At the optB88-vdW level, HfZrB (C2/m, #12) (remark: doubtful: it includes the strain energy of another functional's geometry) shows a ΔE vs. P2/m order of -6.146 meV per atom.
According to rev-vdW-DF2, ordered GaSe₀.₅S₀.₅ (P2₁/m, #11) has a ΔE vs. P2/m order of 0.843 meV per atom.